Computed values

monoclinic (P21/c) ZrO2 with Ca on 3.12% of the cation sites and Mo on 3.12% of the cation sites, stress-free, one quasi-random Zr30CaMoO64 cell by DFT-PBEsol (remark: not checked against measurements) => ΔE vs. Pca2_1 -46.8 meV per formula unit